First-principles data

Zr5Si3B(21-31) surface [P63/mcm, #193] / r²SCAN / surface energy γ: 2.09 J m-2
spinel Y2MgTe4(111) surface / r²SCAN / surface energy γ: 0.53 J m-2
Bi3(TeO6)(BO3) [P63], (10-12) surface / r²SCAN / surface energy γ: 0.58 J m-2
Lu3Al [P63/mmc], (10-12) surface / r²SCAN / surface energy γ: 1.29 J m-2
BeAl2SiN4(010) surface [Pmn21, #31] / r²SCAN / surface energy γ: 2.40 J m-2
CsBe4P3(001) surface [P4/mmm, #123] / r2SCAN+rVV10 / surface energy γ: 0.44 J m-2
TiWB(170) surface [Cmcm, #63] / r²SCAN / surface energy γ: 3.30 J m-2
Al2SiSe [I-42d], (110) surface / r2SCAN+rVV10 / surface energy γ: 0.90 J m-2
MgGa2SiAs4(103) surface [I-42m, #121] / r²SCAN / surface energy γ: 0.80 J m-2
Cd4TeSe3(001) surface [I-42m, #121] / r2SCAN+rVV10 / surface energy γ: 0.53 J m-2
SbSe2(010) surface [Cmc21, #36] / r2SCAN+rVV10 / surface energy γ: 0.26 J m-2
La3ZnO(010) surface [Imma, #74] / r²SCAN / surface energy γ: 0.88 J m-2